Relaxed structures from a DFT study of these cases, among others:
- the reaction ZrH2* + F* + H2(g) → ZrH3* + HF(g) at the added Zr atom (originally bonded to 6 F) on β-ZrF4(100) with one added ZrF4 unit
- the reaction ZrH3* + F* → ZrH3F(g) at the added Zr atom (originally bonded to 6 F) on β-ZrF4(100) with one added ZrF4 unit
- the reaction Zr* + 4 F* → ZrF4(g) at the added Zr atom (originally bonded to 6 F) on β-ZrF4(100) with one added ZrF4 unit
- the reaction Zr* + 4 F* + 3 H2(g) → ZrH3F(g) + 3 HF(g) at the added Zr atom (originally bonded to 6 F) on β-ZrF4(100) with one added ZrF4 unit
- the etch reaction ZrF4(s) + 3 H2(g) → ZrH3F(g) + 3 HF(g) of bulk ZrF4 (C2/c)
- the reaction ZrH2* + F* + SiH4(g) → ZrH3* + SiH3F(g) at the added Zr atom (originally bonded to 6 F) on β-ZrF4(100) with one added ZrF4 unit
- the reaction Zr* + 4 F* + 3 SiH4(g) → ZrH3F(g) + 3 SiH3F(g) at the added Zr atom (originally bonded to 6 F) on β-ZrF4(100) with one added ZrF4 unit
- the added Zr atom (originally bonded to 6 F) carrying 2 H (the surface has 2 F fewer) on β-ZrF4(100) with one added ZrF4 unit

They can include metastable forms and reference structures, such as a clean host or a free molecule. Learned potentials proposed many of the starting structures, and made any amorphous part.

A slab (F129H3Zr33), relaxed in r2SCAN+rVV10 with the first 54 atoms held:
165
Lattice="12.5928 0 0 3.1541 12.1914 0 0 0 35" pbc="T T F"
F 8.293 0.229 6.013
F 3.203 1.425 6
F 3.574 6.325 6.014
F 11.076 7.521 6
F 10.513 4.226 6.604
F 6.764 6.041 6.618
F 5.794 10.322 6.604
F 14.638 12.137 6.617
F 1.495 4.386 6.896
F 9.369 10.482 6.896
F 5.878 0.895 7.079
F 13.751 6.991 7.079
F 4.005 3.724 7.285
F 11.879 9.819 7.285
Zr 4.113 1.719 7.613
Zr 2.83 5.574 7.57
Zr 11.987 7.815 7.613
Zr 10.704 11.67 7.57
F 10.845 2.102 8.087
F 6.126 8.197 8.088
F 8.74 5.354 8.188
F 4.021 11.45 8.188
F 11.486 5.972 8.32
F 6.767 12.068 8.32
F 4.787 5.819 8.4
F 12.66 11.915 8.4
Zr 11.532 0.152 8.48
Zr 10.416 4.125 8.471
Zr 6.812 6.248 8.48
Zr 5.697 10.221 8.471
F 7.436 0.999 9.049
F 2.662 2.151 9
F 2.717 7.094 9.049
F 10.536 8.247 9.001
F 0.376 1.393 9.327
F 5.309 2.244 9.284
F 8.855 3.015 9.265
F 12.305 3.808 9.312
F 6.688 4.335 9.289
F 8.249 7.488 9.327
F 13.182 8.34 9.285
F 4.135 9.111 9.265
F 7.586 9.904 9.312
F 14.561 10.431 9.289
F 2.225 4.56 9.396
F 10.1 10.656 9.396
F 10.72 0.757 10.428
Zr 7.088 2.545 10.386
Zr 1.327 2.974 10.4
F 10.132 5.055 10.414
F 6.001 6.853 10.428
Zr 2.369 8.641 10.386
Zr 9.201 9.069 10.4
F 5.413 11.15 10.414
F 1.824 1.177 11.439
F 14.043 7.043 11.43
F 9.703 7.294 11.444
F 6.219 0.958 11.452
F 8.647 1.648 11.49
F 3.073 3.318 11.518
F 8.027 4.054 11.461
F 13.372 4.646 11.525
F 3.897 7.735 11.51
F 7.54 8.562 11.522
F 10.997 9.458 11.453
F 3.301 10.159 11.479
F 12.291 2.447 11.568
F 5.624 3.49 11.557
F 13.496 9.536 11.56
F 8.696 10.732 11.569
Zr 9.378 5.381 12.347
Zr 5.886 7.562 12.346
Zr 4.67 11.496 12.347
F 12.214 0.092 12.421
Zr 10.607 1.46 12.381
F 10.302 3.483 12.38
F 7.486 6.191 12.363
F 5.546 9.581 12.362
F 12.963 11.764 12.739
F 5.083 5.702 12.751
F 11.401 5.687 12.775
F 6.667 11.783 12.768
F 4.593 1.789 13.127
F 2.685 5.154 13.095
Zr 13.41 5.976 13.13
Zr 4.324 3.82 13.188
Zr 12.147 9.908 13.169
F 10.574 11.31 13.157
Zr 8.683 12.1 13.186
F 12.492 7.884 13.266
F 10.4 8.938 13.847
F 9.383 6.724 13.929
F 2.233 7.338 13.898
F 1.534 0.696 13.968
F 6.87 1.285 14.008
F 9.301 1.758 13.982
F 13.125 4.038 14.026
F 8.647 4.293 14.027
F 4.624 7.904 14.035
F 7.094 8.059 13.97
F 14.173 9.775 13.989
F 11.825 1.908 14.093
F 2.727 2.846 14.149
F 6.214 3.652 14.109
F 8.307 10.22 14.06
F 4.004 10.437 14.104
F 4.802 0.26 15.148
F 4.151 4.674 15.078
F 12.783 6.216 15.132
Zr 8.814 8.412 15.085
Zr 3.08 8.815 15.055
F 12.032 10.54 15.119
Zr 1 2.331 15.162
Zr 7.852 2.714 15.187
F 7.895 6.71 15.914
F 10.6 7.585 16.003
F 13.842 8.267 16.01
F 9.678 3.046 16.146
F 9.772 9.983 16.104
F 0.192 0.651 16.161
F 8.159 0.862 16.188
F 3.413 7.068 16.232
F 2.59 1.475 16.347
F 6.08 2.262 16.287
F 1.896 4.018 16.286
F 4.786 9.174 16.383
F 7.412 9.192 16.388
F 12.236 3.043 16.541
F 7.538 4.234 16.529
F 15.193 10.243 16.476
Zr 12.367 7.194 16.949
F 13.283 11.785 16.999
Zr 4.541 1.186 17.093
Zr 3.433 5.172 17.064
F 5.437 5.599 17.061
F 11.508 5.373 17.153
Zr 11.187 11.144 17.157
F 4.092 3.233 17.384
F 12.186 9.267 17.409
F 6.845 11.47 17.37
F 9.356 12.141 17.471
F 14.005 6.233 17.625
H 8.873 7.463 17.748
Zr 15.108 11.823 17.808
Zr 7.437 5.932 17.873
Zr 6.001 9.705 17.939
Zr 10.717 3.491 17.986
F 4.471 11.258 18.015
F 6.265 7.658 18.087
F 9.303 5.041 18.213
H 10.137 9.9 18.44
F 11.683 1.507 18.456
F 9.295 2.466 18.714
F 11.216 7.417 18.741
F 3.495 5.368 18.929
F 11.649 11.7 18.902
F 4.37 1.198 18.967
F 7.799 9.54 19.109
F 6.727 4.805 19.216
Zr 9.441 8.326 19.376
F 14.676 10.843 19.357
F 11.713 4.045 19.497
H 8.097 6.907 19.571
F 5.177 9.442 19.614
F 9.835 8.123 21.213

A slab (F129H3Zr33), relaxed in r2SCAN+rVV10 with the first 54 atoms held:
165
Lattice="12.5928 0 0 3.1541 12.1914 0 0 0 35" pbc="T T F"
F 8.293 0.229 6.013
F 3.203 1.425 6
F 3.574 6.325 6.014
F 11.076 7.521 6
F 10.513 4.226 6.604
F 6.764 6.041 6.618
F 5.794 10.322 6.604
F 14.638 12.137 6.617
F 1.495 4.386 6.896
F 9.369 10.482 6.896
F 5.878 0.895 7.079
F 13.751 6.991 7.079
F 4.005 3.724 7.285
F 11.879 9.819 7.285
Zr 4.113 1.719 7.613
Zr 2.83 5.574 7.57
Zr 11.987 7.815 7.613
Zr 10.704 11.67 7.57
F 10.845 2.102 8.087
F 6.126 8.197 8.088
F 8.74 5.354 8.188
F 4.021 11.45 8.188
F 11.486 5.972 8.32
F 6.767 12.068 8.32
F 4.787 5.819 8.4
F 12.66 11.915 8.4
Zr 11.532 0.152 8.48
Zr 10.416 4.125 8.471
Zr 6.812 6.248 8.48
Zr 5.697 10.221 8.471
F 7.436 0.999 9.049
F 2.662 2.151 9
F 2.717 7.094 9.049
F 10.536 8.247 9.001
F 0.376 1.393 9.327
F 5.309 2.244 9.284
F 8.855 3.015 9.265
F 12.305 3.808 9.312
F 6.688 4.335 9.289
F 8.249 7.488 9.327
F 13.182 8.34 9.285
F 4.135 9.111 9.265
F 7.586 9.904 9.312
F 14.561 10.431 9.289
F 2.225 4.56 9.396
F 10.1 10.656 9.396
F 10.72 0.757 10.428
Zr 7.088 2.545 10.386
Zr 1.327 2.974 10.4
F 10.132 5.055 10.414
F 6.001 6.853 10.428
Zr 2.369 8.641 10.386
Zr 9.201 9.069 10.4
F 5.413 11.15 10.414
F 14.066 7.032 11.402
F 9.696 7.285 11.42
F 6.211 0.982 11.484
F 1.852 1.197 11.455
F 8.643 1.632 11.481
F 3.099 3.37 11.493
F 5.61 3.499 11.533
F 8.027 4.041 11.474
F 3.92 7.743 11.508
F 7.537 8.562 11.514
F 10.975 9.4 11.483
F 3.308 10.149 11.482
F 12.289 2.458 11.563
F 13.424 4.629 11.567
F 13.498 9.571 11.563
F 8.666 10.736 11.553
Zr 9.385 5.391 12.341
Zr 4.675 11.498 12.347
F 12.229 0.105 12.366
Zr 10.605 1.468 12.369
F 10.291 3.482 12.366
F 7.491 6.184 12.355
Zr 5.9 7.569 12.364
F 5.568 9.604 12.392
F 5.09 5.705 12.811
F 11.402 5.666 12.761
F 6.681 11.793 12.803
F 12.995 11.78 12.769
F 10.598 11.3 12.992
F 12.445 7.882 13.125
Zr 12.146 9.919 13.145
F 4.65 1.791 13.212
Zr 4.32 3.804 13.163
F 2.695 5.189 13.247
Zr 13.401 6.001 13.158
Zr 8.703 12.074 13.198
F 2.219 7.486 13.773
F 9.43 6.821 13.882
F 1.496 0.628 13.994
F 9.279 1.794 13.968
F 2.626 2.803 13.96
F 6.329 3.601 13.999
F 4.651 7.965 14.037
F 7.149 8.037 13.963
F 6.922 1.148 14.136
F 11.804 1.883 14.079
F 13.059 4.068 14.061
F 8.695 4.371 14.053
F 13.986 9.793 14.125
F 8.458 10.178 14.08
F 3.894 10.425 14.076
F 10.592 9.019 14.152
Zr 0.985 2.34 15.131
F 4.266 4.405 15.117
F 12.83 6.335 15.102
Zr 3.053 8.809 15.064
F 11.897 10.952 15.111
F 4.832 0.195 15.16
Zr 7.862 2.764 15.176
Zr 8.849 8.333 15.194
F 7.898 6.627 15.9
F 3.497 6.92 15.987
F 9.708 3.132 16.087
F 10.54 7.472 16.128
F 14.016 8.248 16.141
F 12.761 0.708 16.222
F 2.627 1.442 16.246
F 6.059 2.261 16.235
F 1.991 3.85 16.191
F 8.293 0.976 16.343
F 7.242 9.145 16.263
F 9.637 9.957 16.358
F 15.011 10.44 16.399
F 12.238 3.088 16.523
F 4.57 9.15 16.499
F 7.511 4.207 16.563
Zr 4.518 1.192 17.049
Zr 3.459 5.128 17.02
F 5.479 5.628 17.042
F 12.01 9.327 17.034
Zr 11.15 11.201 16.991
Zr 12.498 7.22 17.145
F 6.829 11.464 17.214
F 11.662 5.378 17.312
F 1.571 5.939 17.33
F 6.276 0.023 17.472
F 4.095 3.184 17.481
H 8.687 7.737 17.663
F 13.018 11.663 17.747
Zr 15.105 11.844 17.85
Zr 7.415 5.973 17.891
Zr 5.969 9.752 17.895
F 4.475 11.306 17.926
Zr 10.704 3.561 17.955
F 9.32 5.163 18.074
F 6.23 7.713 18.142
F 11.557 1.534 18.385
F 9.204 2.588 18.633
F 10.979 7.437 18.712
F 13.4 7.876 18.683
F 10.591 10.347 18.833
F 4.348 1.058 18.924
F 3.593 5.407 18.872
F 7.837 9.794 18.893
Zr 9.409 8.538 19.201
F 6.786 4.848 19.261
H 8.231 7 19.495
F 11.595 3.958 19.575
F 5.304 9.625 19.649
F 15.021 11.081 19.561
H 9.14 8.093 20.939

A slab (F129H3Zr33), relaxed in r2SCAN+rVV10 with the first 54 atoms held:
165
Lattice="12.5928 0 0 3.1541 12.1914 0 0 0 35" pbc="T T F"
F 8.293 0.229 6.013
F 3.203 1.425 6
F 3.574 6.325 6.014
F 11.076 7.521 6
F 10.513 4.226 6.604
F 6.764 6.041 6.618
F 5.794 10.322 6.604
F 14.638 12.137 6.617
F 1.495 4.386 6.896
F 9.369 10.482 6.896
F 5.878 0.895 7.079
F 13.751 6.991 7.079
F 4.005 3.724 7.285
F 11.879 9.819 7.285
Zr 4.113 1.719 7.613
Zr 2.83 5.574 7.57
Zr 11.987 7.815 7.613
Zr 10.704 11.67 7.57
F 10.845 2.102 8.087
F 6.126 8.197 8.088
F 8.74 5.354 8.188
F 4.021 11.45 8.188
F 11.486 5.972 8.32
F 6.767 12.068 8.32
F 4.787 5.819 8.4
F 12.66 11.915 8.4
Zr 11.532 0.152 8.48
Zr 10.416 4.125 8.471
Zr 6.812 6.248 8.48
Zr 5.697 10.221 8.471
F 7.436 0.999 9.049
F 2.662 2.151 9
F 2.717 7.094 9.049
F 10.536 8.247 9.001
F 0.376 1.393 9.327
F 5.309 2.244 9.284
F 8.855 3.015 9.265
F 12.305 3.808 9.312
F 6.688 4.335 9.289
F 8.249 7.488 9.327
F 13.182 8.34 9.285
F 4.135 9.111 9.265
F 7.586 9.904 9.312
F 14.561 10.431 9.289
F 2.225 4.56 9.396
F 10.1 10.656 9.396
F 10.72 0.757 10.428
Zr 7.088 2.545 10.386
Zr 1.327 2.974 10.4
F 10.132 5.055 10.414
F 6.001 6.853 10.428
Zr 2.369 8.641 10.386
Zr 9.201 9.069 10.4
F 5.413 11.15 10.414
F 1.829 1.189 11.449
F 14.058 7.038 11.417
F 9.721 7.289 11.41
F 6.214 0.984 11.472
F 8.649 1.627 11.475
F 3.07 3.349 11.519
F 5.597 3.505 11.535
F 8.032 4.021 11.485
F 13.387 4.652 11.526
F 3.908 7.746 11.518
F 10.982 9.423 11.484
F 3.303 10.151 11.482
F 8.679 10.765 11.507
F 12.287 2.463 11.566
F 7.558 8.565 11.554
F 13.496 9.546 11.565
Zr 9.377 5.41 12.345
F 7.48 6.169 12.296
Zr 4.667 11.487 12.347
F 12.225 0.102 12.376
Zr 10.603 1.471 12.358
F 10.295 3.491 12.384
Zr 5.907 7.564 12.384
F 5.565 9.593 12.404
F 6.665 11.812 12.75
F 12.988 11.775 12.732
F 5.079 5.71 12.811
F 11.395 5.678 12.805
Zr 13.407 5.981 13.121
F 10.586 11.3 13.059
F 4.629 1.796 13.183
Zr 4.315 3.811 13.182
F 2.685 5.169 13.183
F 12.471 7.868 13.209
Zr 12.157 9.92 13.154
Zr 8.681 12.061 13.175
F 9.343 6.819 13.866
F 2.206 7.41 13.865
F 8.337 10.145 13.938
F 1.509 0.644 13.983
F 9.278 1.791 13.954
F 6.28 3.647 14.003
F 13.072 4.008 14
F 8.659 4.365 14.042
F 7.079 7.92 14.038
F 6.899 1.202 14.061
F 11.79 1.856 14.086
F 2.663 2.822 14.06
F 4.606 7.942 14.06
F 10.561 9.024 14.07
F 14.062 9.754 14.082
F 3.928 10.417 14.103
F 4.805 0.205 15.125
Zr 0.968 2.312 15.124
Zr 7.835 2.754 15.112
F 4.203 4.51 15.134
F 12.906 6.188 15.129
Zr 3.056 8.801 15.096
F 12.073 10.897 15.088
Zr 8.853 8.425 15.227
F 10.678 7.347 15.834
F 9.687 10.345 15.942
F 9.627 3.152 16.1
F 8.057 6.708 16.112
F 3.41 6.928 16.111
F 12.751 0.65 16.19
F 8.277 0.981 16.239
F 6.03 2.278 16.173
F 1.859 3.958 16.247
F 13.943 8.238 16.204
F 7.204 9.261 16.174
F 2.575 1.5 16.283
F 15.054 10.389 16.408
F 12.185 3.012 16.505
F 7.391 4.235 16.491
F 4.599 9.109 16.538
Zr 12.327 7.134 16.934
Zr 11.157 11.239 16.931
Zr 4.513 1.196 17.034
F 11.938 9.259 17.018
Zr 3.344 5.127 17.077
F 11.473 5.3 17.188
F 5.364 5.618 17.202
H 9.229 8.499 17.169
F 6.78 11.522 17.191
F 4.071 3.21 17.425
F 6.292 0.129 17.466
F 13.993 6.116 17.595
F 13.084 11.687 17.614
Zr 7.365 5.79 17.897
Zr 6.063 9.733 17.907
Zr 15.155 11.796 17.871
Zr 10.701 3.395 17.966
F 4.505 11.274 18.009
F 6.495 7.696 18.104
F 9.155 4.75 18.214
F 11.8 1.489 18.491
F 9.352 2.168 18.563
F 11.262 7.437 18.626
H 8.759 6.903 18.666
F 10.537 10.436 18.675
F 7.903 9.921 18.821
F 4.333 1.122 18.909
F 3.405 5.279 18.945
Zr 9.493 8.589 19.308
F 11.559 3.979 19.544
F 6.765 5.085 19.529
F 14.908 10.839 19.471
F 5.287 9.44 19.597
H 10.787 8.855 20.578
F 8.33 8.135 20.722

A slab (F129H3Zr33), relaxed in r2SCAN+rVV10 with the first 54 atoms held:
165
Lattice="12.5928 0 0 3.1541 12.1914 0 0 0 35" pbc="T T F"
F 8.293 0.229 6.013
F 3.203 1.425 6
F 3.574 6.325 6.014
F 11.076 7.521 6
F 10.513 4.226 6.604
F 6.764 6.041 6.618
F 5.794 10.322 6.604
F 14.638 12.137 6.617
F 1.495 4.386 6.896
F 9.369 10.482 6.896
F 5.878 0.895 7.079
F 13.751 6.991 7.079
F 4.005 3.724 7.285
F 11.879 9.819 7.285
Zr 4.113 1.719 7.613
Zr 2.83 5.574 7.57
Zr 11.987 7.815 7.613
Zr 10.704 11.67 7.57
F 10.845 2.102 8.087
F 6.126 8.197 8.088
F 8.74 5.354 8.188
F 4.021 11.45 8.188
F 11.486 5.972 8.32
F 6.767 12.068 8.32
F 4.787 5.819 8.4
F 12.66 11.915 8.4
Zr 11.532 0.152 8.48
Zr 10.416 4.125 8.471
Zr 6.812 6.248 8.48
Zr 5.697 10.221 8.471
F 7.436 0.999 9.049
F 2.662 2.151 9
F 2.717 7.094 9.049
F 10.536 8.247 9.001
F 0.376 1.393 9.327
F 5.309 2.244 9.284
F 8.855 3.015 9.265
F 12.305 3.808 9.312
F 6.688 4.335 9.289
F 8.249 7.488 9.327
F 13.182 8.34 9.285
F 4.135 9.111 9.265
F 7.586 9.904 9.312
F 14.561 10.431 9.289
F 2.225 4.56 9.396
F 10.1 10.656 9.396
F 10.72 0.757 10.428
Zr 7.088 2.545 10.386
Zr 1.327 2.974 10.4
F 10.132 5.055 10.414
F 6.001 6.853 10.428
Zr 2.369 8.641 10.386
Zr 9.201 9.069 10.4
F 5.413 11.15 10.414
F 14.043 7.048 11.414
F 9.723 7.3 11.423
F 6.228 0.979 11.481
F 1.833 1.193 11.454
F 8.654 1.628 11.469
F 3.09 3.351 11.494
F 5.604 3.503 11.528
F 8.035 4.023 11.485
F 13.409 4.642 11.533
F 3.912 7.742 11.514
F 7.55 8.572 11.54
F 10.988 9.446 11.482
F 3.304 10.143 11.489
F 8.703 10.756 11.536
F 12.283 2.461 11.566
F 13.482 9.558 11.554
Zr 9.388 5.407 12.338
F 7.498 6.181 12.299
Zr 4.668 11.487 12.346
F 12.223 0.096 12.362
Zr 10.602 1.471 12.361
F 10.3 3.497 12.394
Zr 5.901 7.565 12.383
F 5.566 9.594 12.405
F 5.084 5.707 12.799
F 11.41 5.688 12.77
F 6.673 11.813 12.752
F 12.977 11.788 12.782
Zr 13.41 5.981 13.143
F 10.606 11.316 13.127
F 4.646 1.794 13.181
Zr 4.31 3.805 13.158
F 2.689 5.167 13.191
F 12.471 7.881 13.246
Zr 12.161 9.91 13.159
Zr 8.689 12.067 13.189
F 2.234 7.45 13.792
F 9.256 1.819 13.942
F 9.405 6.786 13.896
F 1.502 0.628 13.981
F 2.664 2.792 14.009
F 6.283 3.659 13.997
F 13.059 3.973 13.977
F 8.643 4.387 14.037
F 7.119 7.93 14.008
F 10.501 9.038 14.002
F 14.103 9.828 14.007
F 8.339 10.176 13.989
F 6.894 1.213 14.094
F 11.772 1.827 14.093
F 4.619 7.944 14.072
F 3.942 10.421 14.112
F 4.815 0.214 15.147
Zr 0.968 2.305 15.114
Zr 7.832 2.792 15.114
F 4.213 4.505 15.104
F 13.007 6.148 15.123
Zr 3.016 8.82 15.069
Zr 8.881 8.392 15.187
F 12.067 10.706 15.218
F 10.819 7.52 15.88
F 9.663 3.186 16.049
F 8.043 6.663 16.041
F 13.741 8.339 15.993
F 3.323 6.986 16.116
F 9.649 10.304 16.076
F 12.752 0.634 16.205
F 8.325 1.009 16.236
F 6.02 2.305 16.173
F 1.941 3.851 16.179
F 7.206 9.225 16.157
F 2.585 1.439 16.267
F 14.996 10.364 16.44
F 12.213 2.995 16.512
F 4.573 9.138 16.506
F 7.45 4.209 16.565
Zr 4.496 1.222 17.032
Zr 3.391 5.122 17.022
F 5.428 5.615 17.05
Zr 11.118 11.323 16.967
F 11.529 5.268 17.098
Zr 12.474 7.097 17.08
H 9.095 8.321 17.078
F 6.852 11.497 17.239
F 4.072 3.21 17.448
F 6.301 0.204 17.486
F 14.074 5.836 17.464
F 11.519 9.285 17.483
F 13.027 11.613 17.711
Zr 10.678 3.488 17.921
Zr 7.358 5.875 17.878
Zr 6.041 9.732 17.854
Zr 15.129 11.8 17.867
F 4.489 11.26 17.958
F 6.308 7.687 18.051
F 9.231 5.014 18.163
F 11.597 1.49 18.412
F 9.207 2.418 18.547
F 13.368 7.96 18.541
F 10.969 7.147 18.611
F 7.978 9.74 18.727
H 10.408 10.744 18.736
F 4.319 1.13 18.909
F 3.583 5.38 18.872
H 8.493 7.261 18.853
Zr 9.804 8.777 18.861
F 11.599 3.986 19.496
F 6.755 5.061 19.458
F 5.468 9.581 19.64
F 14.999 11.037 19.576
F 9.846 8.713 20.739

A slab (F129H3Zr33), relaxed in r2SCAN+rVV10 with the first 54 atoms held:
165
Lattice="12.5928 0 0 3.1541 12.1914 0 0 0 35" pbc="T T F"
F 8.293 0.229 6.013
F 3.203 1.425 6
F 3.574 6.325 6.014
F 11.076 7.521 6
F 10.513 4.226 6.604
F 6.764 6.041 6.618
F 5.794 10.322 6.604
F 14.638 12.137 6.617
F 1.495 4.386 6.896
F 9.369 10.482 6.896
F 5.878 0.895 7.079
F 13.751 6.991 7.079
F 4.005 3.724 7.285
F 11.879 9.819 7.285
Zr 4.113 1.719 7.613
Zr 2.83 5.574 7.57
Zr 11.987 7.815 7.613
Zr 10.704 11.67 7.57
F 10.845 2.102 8.087
F 6.126 8.197 8.088
F 8.74 5.354 8.188
F 4.021 11.45 8.188
F 11.486 5.972 8.32
F 6.767 12.068 8.32
F 4.787 5.819 8.4
F 12.66 11.915 8.4
Zr 11.532 0.152 8.48
Zr 10.416 4.125 8.471
Zr 6.812 6.248 8.48
Zr 5.697 10.221 8.471
F 7.436 0.999 9.049
F 2.662 2.151 9
F 2.717 7.094 9.049
F 10.536 8.247 9.001
F 0.376 1.393 9.327
F 5.309 2.244 9.284
F 8.855 3.015 9.265
F 12.305 3.808 9.312
F 6.688 4.335 9.289
F 8.249 7.488 9.327
F 13.182 8.34 9.285
F 4.135 9.111 9.265
F 7.586 9.904 9.312
F 14.561 10.431 9.289
F 2.225 4.56 9.396
F 10.1 10.656 9.396
F 10.72 0.757 10.428
Zr 7.088 2.545 10.386
Zr 1.327 2.974 10.4
F 10.132 5.055 10.414
F 6.001 6.853 10.428
Zr 2.369 8.641 10.386
Zr 9.201 9.069 10.4
F 5.413 11.15 10.414
F 1.826 1.187 11.449
F 14.057 7.059 11.445
F 9.738 7.291 11.396
F 6.214 0.982 11.469
F 8.652 1.624 11.473
F 3.07 3.339 11.524
F 5.603 3.503 11.546
F 8.036 4.015 11.483
F 13.383 4.653 11.532
F 3.911 7.745 11.516
F 10.995 9.44 11.471
F 3.305 10.145 11.484
F 8.694 10.763 11.517
F 12.287 2.462 11.568
F 7.565 8.562 11.559
F 13.492 9.562 11.557
Zr 9.378 5.408 12.322
F 7.476 6.165 12.275
F 12.23 0.099 12.365
Zr 10.611 1.474 12.359
F 10.301 3.495 12.382
Zr 5.897 7.562 12.383
F 5.57 9.592 12.404
Zr 4.669 11.482 12.352
F 6.671 11.819 12.743
F 5.072 5.711 12.803
F 11.389 5.68 12.829
F 12.999 11.784 12.764
Zr 12.173 9.922 13.145
F 10.604 11.331 13.081
F 4.63 1.8 13.181
Zr 4.303 3.816 13.187
F 2.676 5.163 13.162
Zr 13.401 5.976 13.156
F 12.474 7.876 13.248
Zr 8.686 12.072 13.177
F 9.319 6.824 13.818
F 9.275 1.818 13.942
F 2.216 7.401 13.9
F 8.31 10.163 13.934
F 1.516 0.643 13.984
F 6.255 3.675 14.031
F 13.076 3.954 13.993
F 8.647 4.384 14.026
F 7.075 7.915 14.033
F 10.511 9.067 13.977
F 6.893 1.236 14.054
F 11.786 1.818 14.102
F 2.689 2.815 14.108
F 4.601 7.942 14.072
F 14.089 9.762 14.062
F 3.934 10.413 14.112
F 4.815 0.218 15.141
Zr 0.969 2.29 15.146
Zr 7.838 2.784 15.095
F 4.16 4.583 15.122
Zr 8.883 8.418 15.14
Zr 3.047 8.802 15.125
F 12.094 10.822 15.128
F 13.011 6.11 15.156
F 10.834 7.339 15.601
F 9.675 10.406 15.937
F 9.63 3.183 16.083
F 8.098 6.704 16.083
F 0.189 0.609 16.217
F 8.32 0.991 16.193
F 6.063 2.281 16.19
F 3.407 7.006 16.195
F 13.817 8.301 16.2
F 7.269 9.247 16.165
F 2.589 1.436 16.307
F 1.846 3.9 16.285
F 15.067 10.364 16.438
F 12.158 2.938 16.523
F 7.413 4.245 16.493
F 4.66 9.168 16.542
Zr 11.159 11.302 16.918
Zr 4.53 1.222 17.044
Zr 12.282 7.083 16.999
H 9.256 8.429 16.994
Zr 3.319 5.141 17.077
F 11.598 9.21 17.087
F 11.572 5.203 17.238
F 5.372 5.567 17.186
F 6.92 11.498 17.319
F 4.066 3.216 17.373
F 6.339 0.169 17.499
F 14.044 6.084 17.58
F 13.107 11.627 17.595
H 10.457 7.056 17.768
Zr 7.364 5.824 17.866
Zr 6.172 9.701 17.919
Zr 15.199 11.759 17.899
Zr 10.663 3.365 17.974
F 6.36 7.655 18.054
F 4.549 11.242 18.051
F 9.185 4.824 18.2
F 11.722 1.441 18.505
F 9.252 2.18 18.517
H 8.618 7.143 18.66
F 8.129 9.596 18.725
Zr 10.017 8.514 18.828
F 10.688 10.579 18.797
F 4.392 1.203 18.924
F 3.45 5.235 18.946
F 12.175 7.813 18.936
F 6.826 5.155 19.536
F 14.922 10.819 19.505
F 11.47 3.9 19.594
F 5.588 9.557 19.702
F 9.853 8.04 20.643
